Q: What does DFT-r2SCAN give for an O atom (bonded to 2 In and 1 Ga; 3.71 Å from the defect) at interstitial H (charge -1; as a hydroxyl; nearest metals Zn at 2.5 Å, In at 2.5 Å, In at 2.7 Å, Zn at 2.7 Å and Zn at 2.8 Å) in a-InGaZnO4 cooled at a rate of 270 × 10¹² K/s (remark: not checked against measurements; a learned potential made the glass; the structure isn't a minimum in HSE06; it may ionize in a larger cell; metals trap two of the electrons, and in HSE06 such forms are almost never as stable as charge +1; includes a lasting rearrangement of the glass; without the cell's charged background, about 0.2 eV higher per unit of positive charge; with the core hole its sign may differ)?
A: The initial-state O 1s core-level binding energy shift relative to the O average in the defect-free film is 0.08 eV and the initial-state O 1s core-level binding energy shift relative to the same atom in the defect-free structure is -0.03 eV.